Calculated properties

formula  space group  method  mean distance from Ru to its 2 nearest neighbours [Å]
Y$_{4}$Ru$_{4}$Ga  #12  DFT (r2SCAN)  2.444